First-principles data

When an O atom (neighbours Ga at 1.87 Å (which has 5 O), In at 2.05 Å (5 O), In at 2.14 Å (6 O); 1.94 Å from the defect) at an O vacancy (charge +2; the missing O was bonded to 3 In; nearest metals In at 2.3 Å, In at 2.5 Å, In at 2.7 Å, In at 3.2 Å and Ga at 3.5 Å) in amorphous InGaZnO₄ cooled from the melt at 270 K/ps (1 eV broadening, energy scale calibrated to ZnO's measured peak) is calculated with r²SCAN with a full core hole (remark: not checked against measurements; a learned potential made the glass), the O K-edge absorption cross section at the 1st of 4 peaks is 0.83 Mb, the maximum cross-section σ_max of O K-edge absorption peak 2 of 4 is 0.69 Mb, the O K-edge absorption cross section at the 3rd of 4 peaks is 0.93 Mb and the σ_peak (O K-edge, peak 4 of 4) is 0.38 Mb.